First-principles data

At the DD-PBE0 on HSE06 geometries level, B-site Be paired with a missing N atom in BN (boron nitride) [F$\bar{4}$3m] (charge +1, spin 1/2, about C3v symmetry, nucleus: B with 4 N at 1.55 to 1.57 Å, 2.57 Å from the atom with the most spin, mean of 3 alike, the higher in isotropic coupling's size of 2 such) (remark: the sign means little, as η is near 1) shows a ¹¹B quadrupolar coupling constant C$_{Q}$ of 0.27 MHz. According to PBEsol ΔSCF on r2SCAN+rVV10 geometries, a Cl atom (bonded to 2 In of the surface) of reacted BCl3 (split into BCl2 (on O) and Cl (on In)) on bare bixbyite In2O3(111) (coverage 0.56 per nm²) (remark: its lab check passed, but had no case like this; other products may be lower) has a Cl 2p3/2 BE (vs. E$_{vac}$ of the adsorbate-free surface, one-point calibration to experiment) of 203.52 eV. According to ωB97M-V/SMD//B3LYP-D4, the first transition state in the aqueous cleavage of the Si-O bond of Si(CH3)(OH)2-OSi(OH)3 (a cluster model of a low-k organosilicate) by HF with HCl (3 further explicit waters, etchant at 1 mol/L, its parts already together, associative path; at this point: Si-F forms and 2 H transfers) has a Si-O WBO (bond to leaving group) of 0.72, a net atomic charge of the silicon centre from intrinsic atomic orbitals of 1.82 e, a q$_{IAO}$(leaving O) of -1.01 e and a Si-F WBO (bond being formed) of 0.20. At the r2SCAN meta-GGA level, vacancy-mediated Ni diffusion in AuAl$_{2}$ (purple gold) [Fm$\bar{3}$m] (replacing aluminum, with an aluminum-site vacancy as its partner) shows a Bader atomic charge of nickel in the transition-state configuration of -0.44 e, a m_Ni at the TS of 0 μB, a relaxation volume ΔV$_{rel}$ at the transition state of -6.6 Å^3, a minimum Ni-Al distance at the transition state of 2.58 Å and a minimum Ni-Au distance at the transition state of 2.86 Å. At the HSE06 ΔSCF on r2SCAN+rVV10 geometries level, a C atom (in C2H6Ga; bonded to 3 H and Ga; one of 2 alike) of the adsorbed product of the step O-H* + GaMe3 → O-GaMe2* + CH4 on (2×1)-reconstructed Ge(100) surface with one Ge–OH and one Ge–H per dimer, all Ge–OH on the same side of the row (surface coverage 0.78 nm⁻²) (remark: its lab check passed, but had no case like this; the product may have lower forms) shows a C 1s BE (vs. E$_{vac}$ of the adsorbate-free surface, one-point calibration to experiment) of 288.35 eV. At the HSE06 hybrid DFT level, Si-site Cd in β-silicon nitride (remark: a charge may not be stable; the host's gap may be too narrow) shows a (1+/0) level relative to the valence band maximum of 0.01 eV and a (1+/0) level's depth below the conduction band minimum of 5.76 eV. At the HSE06 on r2SCAN geometries level, a Zn atom (bonded to 4 O; 2.68 Å from the defect) at an O vacancy holding one H (charge -1; as H on metal; the missing O was bonded to 3 Ga; nearest metals Ga at 1.5 Å, Ga at 1.9 Å, Ga at 2.0 Å, Zn at 2.5 Å and Zn at 3.4 Å) in amorphous Ga-Zn oxide (Ga:Zn = 1:2) (remark: such values missed their lab check; a learned potential made the glass; it may ionize in a larger cell; metals trap two of the electrons, and in HSE06 such forms are almost never as stable as charge +1) shows a nuclear quadrupole coupling constant C_Q of ⁶⁷Zn of 31.5 MHz. At the PBEsol on HSE06 geometries level, Ga-site Mn paired with Ga-site Sc in GaN (gallium(III) nitride) (charge 0, spin 2, about Cs symmetry, nucleus: Ga with 4 N at 1.94 to 1.95 Å, 3.28 Å from the atom with the most spin, mean of 2 alike) (remark: the isotropic part lacks core polarization) shows an A$_{iso}$(⁶⁹Ga) of 16.9 MHz and a b(⁶⁹Ga) (axial hf term, A∥ = a + 2b) of 0.81 MHz.